Simulation summary

gallium monoselenide (No. 187), two-dimensional crystal, 1 ML | HSE06@PBE | electron affinity: 3.43 eV; vs lab value: GaSe (phase not stated): electron affinity 3.35 eV